UWN4 [P4/mmm] by HSEsol => volume 10.5 Å³ per atom
ordered AlP0.5As0.5 [P4/mmm] by vdW-DF3-opt2 => volume 17.4 Å³ per atom
TiAlBr2Cl4 [P-1] by r2SCAN => volume 23.1 Å³ per atom
BaSr2CrF8 [P-1] by PBEsol => volume 16.3 Å³ per atom
Cs2AgAuCl2Br4 [I4/mmm] by PET-OMat-S+D3(BJ) (machine-learned potential) => volume 32.5 Å³ per atom
NbCo [P2/m] by PBEsol => volume 13.6 Å³ per atom
LaPt4Pd [P6/mmm] by r2SCAN => volume 18.6 Å³ per atom
Ba3Au3In6Si2Ge [Fmm2] by r2SCAN => volume 25.5 Å³ per atom
GeScGaTe4 [I-4] by PBEsol => volume 33.1 Å³ per atom
ScZrSnC [P6_3mc] by PET-OMAD-S (machine-learned potential) => volume 17.7 Å³ per atom
V2Au [Fmmm] by HSE06 => volume 14.4 Å³ per atom
PdNi5 [P-3m1] by SevenNet-0 (machine-learned potential) => volume 11.7 Å³ per atom
Sc4Co6InGa [P-3m1] by r2SCAN (remark: doubtful: it relaxed to a cell whose proportions differ from the given one's by over 8%) => volume 15.3 Å³ per atom
TaNbAu [Ima2] by PBEsol => volume 18.0 Å³ per atom
L12 CrNi3 by OFR2 => volume 10.7 Å³ per atom
Mg4Zr4Pd3AuIn4 [P-43m] by PBEsol => volume 19.1 Å³ per atom